Calculations on orthorhombic HoPd2Si (No. 62) with r²SCAN yield a formation energy per atom of -1.0 eV/atom.
With r²SCAN, we obtain for tetragonal La2Ni4ZnSi3 (No. 115) a bulk modulus B_0 of 125 GPa.